r2SCAN+rVV10 gives the etch step (*Ge)(*GeH)GeCl2 + HCl(g) → (*GeH)GeCl3 + *GeH (HCl breaking the Ge-Ge back bond; once the site has reacted with 1 HCl) on Ge(110) with a single hydrogen atom chemisorbed on each first-layer germanium atom (1.36 nm² supercell) (remark: the group breaks off before the etchant binds) a change in outward dipole moment per cell from the initial surface to the transition state of 0.15 e Å, a Hirshfeld charge of the reacting Cl in the TS of -0.04 e and a Hirshfeld charge of the reacting H in the TS of 0.06 e.

r2SCAN+rVV10 predicts that the reaction SiCl4(g) → SiCl3* + Cl* (dissociative adsorption; SiCl3 goes to the Si rest atom and Cl to the Si adatom) at an adatom and the nearest rest atom (bare Si and bare Si) on clean Si(111)-2×2 adatom model (1.54 nm² surface cell) has a change in the outward cell dipole on forming the adsorbed products, relative to the surface before the step of -0.19 e Å.

r2SCAN+rVV10 predicts that the etch step (*Ge)(*Si)(*SiH)GeH + H2O2(g) → (*Ge)(*SiH)GeH(OH) + *Si(OH) (H2O2 breaking the Ge-Si back bond) on Si0.5Ge0.5(100)-(2×1), with one H on each dimer atom (at the Ge that starts bonded to H at 1.54, Si at 2.40, Si at 2.46 and Ge at 2.44 Å, whose 2.40 Å bond breaks, 1.22 nm² cell) (remark: one random arrangement of the alloy) has a Δμ⊥ per cell (outward positive, post-step minus pre-step surface, any gas product gone) of 0.17 e Å.

r2SCAN+rVV10 gives the etch step (*N)2(*NH)SiF + HF(g) + NH3(g) → (*N)(*NH)SiF2 + *NH + NH3(g) (HF breaking the Si-N back bond (to *N), with NH3 as the proton's relay) on β-Si3N4(0001) at surface densities of 6.0 F nm⁻² and 6.0 NH nm⁻² (1.50 nm² supercell) (remark: the product has a lower form) a Δμ⊥ per cell (outward positive, post-step minus pre-step surface, any gas product gone) of 0.02 e Å.

r2SCAN+rVV10 gives the reaction O-H* + SiI4 → O-SiI3* + HI (first ligand exchange) on monoclinic HfO2(-111) hydroxylated to 2.3 terminal OH/nm² and 2.3 bridging OH/nm² (1.31 nm² surface cell) (remark: the reference surface relaxed to a lower form; the surface rearranged as it relaxed) an outward dipole of the supercell after the reaction and removal of any gaseous by-product, minus that of the pre-reaction surface of -0.17 e Å.

r2SCAN+rVV10 predicts that the etch step F2(g) → F (on 1 Cu) + F (on 3 Cu), with the surface's Cu-Cu and Cu-Cu formed, and Cu-Cu and Cu-Cu parted (F2 breaking its F-F bond) on bare Cu2O(111) (1.24 nm² cell) (remark: a state is metallic, and so sensitive to the k-mesh; the surface is metastable, as it has a lower form) has a dipole change Δμ per cell along the outward surface normal (adsorbed-product state minus starting surface) of -0.42 e Å.

r2SCAN+rVV10 gives the etch step (*O)SiF3 + HF(g) + H2O(g) → *OH + H2O(g) + SiF4(g) (HF breaking the last Si-O back bond, with H2O as the proton's relay; once the site has reacted with 1 HF) on amorphous SiO2 with 4.1 F per nm² (at the Si that starts bonded to F at 1.56, F at 1.57, F at 1.57 and O at 1.61 Å, whose 1.61 Å bond breaks, 1.45 nm² cell) (remark: one patch of a glass that a learned potential made; one site of one small amorphous model; the surface is metastable, as it has a lower form) a Δμ⊥ per cell (outward positive, post-step minus pre-step surface, any gas product gone) of 0.44 e Å.

r2SCAN+rVV10 predicts that the etch step *InF4 + *O + HF(g) + H2O(g) → *InF4-F + *O-H + H2O(g) (HF splitting its H-F bond over InF4 and O, with H2O as the proton's relay) on bixbyite In2O3(111) fluorinated to 10.1 F nm⁻² (1.78 nm² supercell) (remark: other bonds change too; the surface has many forms, and lower ones may exist) has a change in outward dipole moment per cell from the initial surface to the transition state of -0.13 e Å.

r2SCAN+rVV10 predicts that the reaction PH2* → PH* + H* (decomposition of an adsorbed fragment; the group's H moves to a surface C atom that is two bonds from its site) at two neighbouring top atoms (C-PH2 and bare C) on otherwise hydrogen-terminated diamond (111) (0.88 nm² surface cell) has a change in outward dipole moment per cell from the initial surface to the transition state of -0.05 e Å and a change in the outward cell dipole on forming the adsorbed products, relative to the surface before the step of 0.02 e Å.

r2SCAN+rVV10 gives the etch step CCl4(g) → CCl3 (on 2 Mg) + Cl (on 2 Mg), where the CCl3 is held only through its Cl, with no bond from its C to the surface (CCl4 breaking its C-Cl bond) on clean MgO(100) surface (1.41 nm² supercell) (remark: a far lower form of the product probably exists) a dipole change Δμ per cell along the outward surface normal (adsorbed-product state minus starting surface) of -0.22 e Å.

r2SCAN+rVV10 gives the reaction Si2H6(g) → SiH3* + SiH3* (dissociative adsorption; SiH3 goes to the In atom and SiH3 to the P atom) at two top atoms that face each other across a trough (bare In and bare P) on clean (110) surface of InP (1.47 nm² surface cell) a change in outward dipole moment per cell from the initial surface to the transition state of -0.03 e Å, a Hirshfeld partial charge of the reacting In at the TS of 0.25 e, a Hirshfeld partial charge of the reacting P at the TS of -0.21 e and a change in the outward cell dipole on forming the adsorbed products, relative to the surface before the step of -0.07 e Å.

r2SCAN+rVV10 gives the etch step (*C)3SiH + Cl(g) → (*C)3Si• + HCl(g) (Cl• taking H) on 4H-SiC(0001), with one H on each top Si atom (0.98 nm² cell) (remark: on the hexagonally stacked one of this polytype's two terraces) a Δμ⊥ per cell (outward positive, post-step minus pre-step surface, any gas product gone) of 0.00 e Å.

r2SCAN+rVV10 gives a neutral As atom on N's site in Al-adatom (2 × 2) structure of the clean AlN(0001) surface (1.00 nm² surface cell) (remark: includes a rearrangement of the surface) a change in the cell's outward dipole (with As in the second atomic layer, from the slab with As in the sixth atomic layer) of 0.09 e Å and a change in the cell's outward dipole (with As in the fourth atomic layer, from the slab with As in the sixth atomic layer) of -0.09 e Å.

r2SCAN+rVV10 gives the etch step *AlF2 + HCl(g) → *AlF2-Cl + H (on 1 O) (HCl splitting its H-Cl bond) on fluorinated α-Al2O3(0001), with 5.1 terminal F and 5.1 bridging F per nm² (1.37 nm² cell) a dipole change Δμ per cell along the outward surface normal (adsorbed-product state minus starting surface) of 0.03 e Å.